{"compound": "Ag6AsPO8", "space_group": "#146", "system": "-3% (10-10) biaxial strain", "method": "AM05", "remark": "doubtful: the cells may differ in a second way, such as a distortion that only some of them made, so their differences needn't come from the stated change", "calculated band-gap energy [eV]": 0.16}
{"compound": "NiAs-type BaO", "method": "r2SCAN", "atomic volume [Å³/atom]": 20.5}